First-principles data

Task: estimate the rev-vdW-DF2 result for Ta on W's site in free-standing monolayer WS2 (2H) under 2% biaxial compression.
Answer: most stable charge with Fermi level in mid gap -1 e

Task: estimate the rev-vdW-DF2 result for F replacing one S atom in isolated 1L puckered SnS.
Answer: most stable charge with Fermi level in mid gap 1 e

Task: estimate the rev-vdW-DF2 result for Te_S in free-standing monolayer Janus 2H-MoSSe.
Answer: most stable charge with Fermi level in mid gap 0.00 e

Task: estimate the r2SCAN+rVV10 result for N adsorbed on free-standing single-layer GaSe.
Answer: most stable charge with Fermi level in mid gap 0.00 e

Q: What does DFT-HSE06 give for Au$_\text{Mo}$ in 2H-MoS$_{2}$ (with the pure elements as reservoirs) (remark: a hybrid suits this metal reservoir poorly; not checked against measurements)?
A: The most stable charge with Fermi level in mid gap is 0.00 e.

Task: estimate the rev-vdW-DF2 result for N-site Pb substitutional in a freestanding hexagonal BN sheet.
Answer: most stable charge with Fermi level in mid gap 0.00 e

Task: estimate the r2SCAN+rVV10 result for Hf_Mo with adjacent adsorbed H in monolayer 2H-MoTe$_{2}$ without substrate.
Answer: most stable charge with Fermi level in mid gap -1 e